hexagonal Mo (space group P6_3/mmc) by MACE-MPA-0 (machine-learned potential) -> energy relative to the bcc structure 431.5 meV/atom
hcp Nb (space group P6_3/mmc) by PET-MAD-S 1.6 (machine-learned potential) -> energy relative to the bcc structure 308.7 meV/atom